{"formula": "diamond (C)", "case": "Be(C)–Mg(C) pair", "xc": "HSE", "pair binding energy (energy released on pairing) for (Be(C)-Mg(C))^+ from Be(C)^0 + Mg(C)^+ [eV]": 5.70, "pair binding energy (energy released on pairing) for (Be(C)-Mg(C))^0 from Be(C)^- + Mg(C)^+ [eV]": 6.41, "pair binding energy (energy released on pairing) for (Be(C)-Mg(C))^- from Be(C)^- + Mg(C)^0 [eV]": 5.45, "pair binding energy (energy released on pairing) for (Be(C)-Mg(C))^2- from Be(C)^- + Mg(C)^- [eV]": 4.38}
{"formula": "Cu3POSe3", "sg": "Cm", "case": "H(i) defect, at the chemical potential limit most favorable to the defect", "xc": "r2SCAN with HSE06 band edges", "energy of formation for net charge +1 with the electron chemical potential at the VBM [eV]": 1.02, "energy of formation for net charge -1 with the electron chemical potential at the VBM [eV]": 2.20}